Crystal & Symmetry & System & Method & Remark & Isotropic hyperfine interaction with the oxygen-17 nucleus [MHz] & Electron–nuclear dipolar coupling constant T for ¹⁷O (A∥ = A$_{iso}$ + 2T) [MHz] & Nuclear quadrupole coupling constant of ¹⁷O [MHz] & net spin within the atom's Voronoi cell [electrons] \\
\hline
quartz (silica) & P3$_2$21 & Hf-for-Si substitution neighboring a Mg-for-Si substitution (HfSi–MgSi), charge -1, spin 1/2, about C1 symmetry, nucleus: O with 1 Si at 1.58 Å and 1 Mg at 1.88 Å, 2.41 Å from the atom with the most spin & PBEsol on HSE06 geometries & HSE06, which gave the structure, may spread the hole too far & -32.9 & -41.4 & 3.23 & 0.265 \\